Calculated properties

crystal & symmetry & case & theory & result \\
\hline
PbGe2F6 & C2/m & (010) surface, 10.4 Å film & r2SCAN & electron affinity 2.16 eV \\
In4Au8BiSb3 & Fmm2 & - & PBEsol & density of states within about 0.4 eV of the Fermi level 0.377 states/eV per atom; energy of mixing from InAu2Bi and InAu2Sb in the Pmma structure -1.582 meV/atom \\